Calculated properties

Compound	Symmetry	Method	Result
tetragonal HfSiSe	P4/nmm, No. 129	PET-OMAD-S (machine-learned potential)	bulk modulus 115 GPa
tetragonal SnSi3	P-4m2, No. 115	r2SCAN meta-GGA	volume 23.4 Å³/atom